First-principles data

Task: estimate the PBE result for the Cl_S defect (next to 3 W) in hexagonal MoS₄W in P6̄m2, #187 (1 in 16) (remark: doubtful: it includes the strain energy of another functional's geometry).
Answer: substitutional energy 1.48 eV

Task: estimate the r2SCAN result for a rhombohedral AsGa₂N(112̄0) slab in R3m, #160 (5.4 Å film) (remark: doubtful: it includes the strain energy of another functional's geometry).
Answer: γ_surf 0.50 J/m2

In experiments on MoO3 (Pnma), the electron affinity is 6.4 eV.
Task: estimate the optB88-vdW result for a sheet of alpha-MoO₃ (1 layer).
Answer: EA 7.04 eV

Q: What does PBEsol give for Nb6SnPb in Pm-3?
A: The volume is 18.4 Å³ per atom.

Q: What does LDA give for Se substituting for Br in Ru2PS2Br in P21 (1 in 4)?
A: The lattice parameter along the a axis is 5.690 Å, the b-axis length is 5.666 Å, the lattice parameter c is 5.720 Å, the doped-site bond distance d_avg, averaged over the 4 nearest neighbours is 2.437 Å and the change in cell volume per atom is -0.772 %.

Task: estimate the PBE result for rhombohedral LiNaO₆Ta₂ in R3, #146.
Answer: lattice parameter along the a axis 5.398 Å and lattice parameter c 13.89 Å

Q: What does PBE give for a tetragonal NiRuSi₂(110) slab in P4/mmm, #123 (8.2 Å film) (remark: doubtful: it includes the strain energy of another functional's geometry)?
A: The γ_surf is 0.92 J/m2.

In the lab, Ti (P63/mmc) shows a band gap of 0 eV (a metal, no gap).
Q: What does MS2 give for α-Ti in P6₃/mmc, #194?
A: The calculated electronic band gap is 0.00 eV.